{"compound": "originally adsorbate-free amorphous InGaZnO4 following oxygen-to-fluorine exchange (6.0 O removed per nm², 2 F added per O removed)", "system": "reaction O(surface) + F2(g) → 2 F(surface) + 1/2 O2(g), 1.16 nm² cell", "method": "r2SCAN+rVV10", "remark": "not checked against measurements; one patch of a glass that a learned potential made", "average ΔE of reaction over the coverage range from zero to the present coverage [eV]": -5.04}